Calculated properties

With r²SCAN, we obtain for tetragonal Zr₄ZnGa (space group I422, #97) an enthalpy of formation of -0.4 eV/atom.
Calculations on triclinic Ca₃La₂Ag₃RhF₁₈ (space group P1, #1) with PBE0 yield an enthalpy of formation of -3.1 eV/atom.
Calculations on tetragonal ordered CdTe₀.₂Se₀.₈ (space group I4̄, #82) with r2SCAN+rVV10 yield an enthalpy of formation of -0.7 eV/atom.
With HSEsol, we obtain for triclinic Ag₈Ga₇AlTe₈S₈ (space group P1, #1) an enthalpy of formation of -0.5 eV/atom.
Calculations on monoclinic Nb₃C₂ (space group C2/m, #12) with r²SCAN yield an enthalpy of formation of -0.6 eV/atom.
Calculations on orthorhombic Si₂S (space group Cmcm, #63) with r2SCAN+D4 yield an enthalpy of formation of -0.3 eV/atom.
Calculations on orthorhombic Ni₇Zn₂Ga₃ (space group Fmmm, #69) with r²SCAN yield an enthalpy of formation of -0.3 eV/atom.
With PBE0, we obtain for triclinic AuHf₈Zr₇O₃₂ (space group P1, #1) an enthalpy of formation of -3.3 eV/atom.